- tetragonal LaCo₂B₂ [I4/mmm, No. 139]: r2SCAN meta-GGA crystallographic density Dx 7.01 g/cc, formation energy ΔEcp relative to the most competing phases -64 meV per atom, cohesive energy per atom 5.59 eV atom⁻¹, D(EF) 0.40 per eV per atom
- rhombohedral ZrPI [R-3m, No. 166]: rev-vdW-DF2 net magnetic moment μ 0.0 μ_B/atom
- tetragonal BaPt₂Al₂ [I4/mmm, No. 139], wavelength: 633, thickness: 10: PBEsol, for the best-conducting or the mean polarisation (remark: above a zero of ε1 at 2.88 eV that is too damped to count) lowest plasmon energy for the electric field along the most conductive direction or averaged over directions 11.94 eV
- tetragonal LiAlGe₂As₄ [I-4, No. 82]: r²SCAN+rVV10 V/N 22 Å3/atom
- tetragonal Pr₂BiN [P4/nmm, No. 129]: PBEsol, Reuss's bound at 300 K Reuss lower bound on the bulk modulus at T = 300 K from GGA-PBEsol 62 GPa
- orthorhombic Na₂CuAs [Cmcm, No. 63], gap: HSE06, wavelength: 589, thickness: 500: r²SCAN+rVV10 with independent particles and HSE06's gap, at long wavelengths n(0) (IPA) 3.01, static birefringence Δn (IPA) 0.866
- orthorhombic In₃AsTe₃ [Amm2, No. 38]: HSE06 hybrid DFT heat of formation -0.4 eV atom⁻¹
- monoclinic W₂O₅Cl₂ [C2/m, No. 12]: r²SCAN+D4 net magnetic moment μ 0.0 μ_B/atom
- K4ZnBeO4 [I222]: r2SCAN meta-GGA V/N 15 Å3/atom
- rhombohedral Rb₂CaHf₃O₈ [R-3m, No. 166]: r2SCAN meta-GGA (remark: without LO-TO splitting) ω_max(Γ) 626 cm-1
- monoclinic TlHgF₂ [C2/m, No. 12]: r²SCAN, of the electrons alone birefringence 0.280, optical index n 2.108
- AgBTe2 [I-42d]: r²SCAN+rVV10 net magnetic moment μ 0.0 μ_B/atom